At the PBEsol level, random substitution of aluminum by rhodium in RhAl (Pm$\bar{3}$m, cubic) (6% of Al sites, equivalent to 2.8 per 100 total lattice sites) shows a density of 8.44 g/cm³ and a volume change from the perfect crystal with as many sites (uncertain by 0.5 points or more) of 0.7 %. According to rev-vdW-DF2, solid Ru(C5H4Br)(C5H5) (C5H4Br has SMILES Brc1ccc[cH-]1) (molecular solid crystallizing in P21/m, primitive cell containing 2 formula units) has a density of 2.355 g/cm³, a lattice constant along the unique axis of 8.986 Å and a lowest optical phonon wavenumber at Γ of 38 cm-1. According to r2SCAN+rVV10, oxygen-doped wurtzite AlN (6.25% of the anion sites) with 2.08% compensating cation vacancies (no external stress, supercell composition Al$_{47}$N$_{45}$O$_3$) has a density of 3.253 g/cm³, an effective polar phonon frequency (perpendicular to c) of 679 cm-1 and an effective polar phonon frequency (along c) of 602 cm-1. At the PBEsol level, amorphous Ru$_{45}$Ta$_{30}$C$_{25}$ (a-Ru$_{45}$Ta$_{30}$C$_{25}$) (generated by melt quenching) (remark: a learned potential made the glass) shows a density of 13.2 g/cm³. According to r2SCAN+rVV10, germanium-doped Hf$_{0.5}$Zr$_{0.5}$O$_2$ in the polar Pca2_1 phase, Ge on 9.38% of cation sites (0 GPa, Zr$_{15}$Hf$_{14}$Ge$_3$O$_{64}$ quasirandom supercell, single configuration) has a density of 7.942 g/cm³ and an effective polar phonon frequency of 281 cm-1. At the r2SCAN+rVV10 level, 6.25 cat.% La + 3.12 cat.% Ti co-doped tetragonal ZrO$_2$ (P42/nmc) with compensating O vacancies on 1.56% of O sites (0 GPa, Zr$_{29}$La$_2$TiO$_{63}$ quasirandom supercell, single configuration) shows a density of 6.046 g/cm³ and an effective polar phonon frequency of 227 cm-1. According to rev-vdW-DF2, solid Ga(Me)3 (molecular crystal, space group C2/c, 8 formula units per primitive cell) has a density of 1.515 g/cm³, a lattice constant along the unique axis of 6.127 Å and a lowest optical phonon wavenumber at Γ of 22 cm-1. According to PBEsol, random substitution of aluminum by niobium in Al$_3$Nb (I4/mmm, tetragonal) (tetragonal D022, Al-site defect fraction 16%, equivalent to 12.0 in every 100 lattice sites) has a density of 5.24 g/cm³ and a volume change from the perfect crystal with as many sites (uncertain by 0.5 points or more) of 3.8 %. At the r2SCAN+rVV10 level, monoclinic (P21/c) HfO2 with Pb on 9.38% of the cation sites and compensating vacancies on 4.69% of the O sites (stress-free, one quasi-random Hf29Pb3O61 cell) shows a density of 10.197 g/cm³ and an effective polar phonon frequency of 320 cm-1. According to PBEsol, randomly distributed substitutional Al on V sites in Al$_3$V (I4/mmm, tetragonal) (tetragonal D022, V-site defect fraction 25%, equivalent to 6.2 in every 100 lattice sites) has a density of 3.52 g/cm³ and a volume change from the perfect crystal with as many sites (uncertain by 0.5 points or more) of 3.1 %. According to r2SCAN+rVV10, wz-GaN with a cation-site Dy concentration of 4.17% (0 GPa, Ga$_{46}$Dy$_2$N$_{48}$ quasirandom supercell, single configuration) has a density of 6.300 g/cm³, an effective polar phonon frequency (perpendicular to c) of 547 cm-1 and an effective polar phonon frequency (along c) of 519 cm-1. At the PBEsol level, Al lattice sites left vacant at random in Al$_3$Ti (I4/mmm, tetragonal) (tetragonal D022, Al-site defect fraction 8%, equivalent to 6.2 in every 100 lattice sites) shows a density of 3.30 g/cm³ and a volume change from the perfect crystal with as many sites (uncertain by 0.5 points or more) of -1.3 %.